First-principles data

Compound & Symmetry & Case & Theory & Remark & Result \\
\hline
W$_{2}$CoB$_{2}$ (tungsten cobalt boride) & #71 & - & DFT-r2SCAN & not checked against measurements & ballistic conductance per area (across the (001) plane) 0.555 ×10¹⁵ S/m²; ballistic conductance per area (across the (100) plane) 0.728 ×10¹⁵ S/m²; ballistic conductance per area (across the (010) plane) 0.829 ×10¹⁵ S/m²; ballistic conductance per area (across the (110) plane) 0.750 ×10¹⁵ S/m²; ballistic conductance per area (across the (101) plane) 0.703 ×10¹⁵ S/m²; ballistic conductance per area (across the (011) plane) 0.761 ×10¹⁵ S/m² \\
alpha-cristobalite SiO$_{2}$ (101) surface bearing 4.9 F per square nanometre & - & ligand transfer F* + AlCl2(CH3) → Cl* + AlFCl(CH3), which hands Cl to a top Si atom (originally bonded to 3 O and 1 F), 1.63 nm² surface cell & r2SCAN+rVV10 & - & zero-point correction to the activation barrier (from the adsorbed state) -0.01 eV; zero-point correction to the transition-state energy (relative to the separated reactants) 0.02 eV; zero-point correction to the adsorption energy before reaction 0.03 eV; zero-point correction to the reaction energy (from the separated reactants to the separated products) -0.01 eV \\
Cl-terminated Ge(111) & - & reaction SiCl2(g) + Cl* → SiCl3* (insertion in a surface bond) at a surface Ge atom, 1.25 nm² surface cell & transition-state theory on RPBE//r2SCAN+rVV10 & not checked against measurements & log10 of the rate of crossing the barrier in s⁻¹ (from the gas at 1 Torr, per free site, 300 °C) -10.4; log10 of the rate of crossing the barrier in s⁻¹ (from the gas at 1 Torr, per free site, 400 °C) -8.7; log10 of the rate of crossing the barrier in s⁻¹ (from the gas at 1 Torr, per free site, 500 °C) -7.4 \\
single As-for-Ru substitution 4.2 Å under the mixed Al–Ru termination of RuAl(110) & - & - & r2SCAN+rVV10 on rescaled rev-vdW-DF2 geometries & the same calculation in rev-vdW-DF2 missed its lab check on pure metals; the slab may have a lower magnetic state & substitution energy (As taken from gaseous AsH3 minus 3/2 H2, Ru returned to solid Ru) 0.65 eV \\